Simulation summary

Compound	Symmetry	Case	Theory	Surface energy [J/m²]
hexagonal Nb-Sn compound NbSn₂	P6₂22	(112̄0) surface	r2SCAN	1.15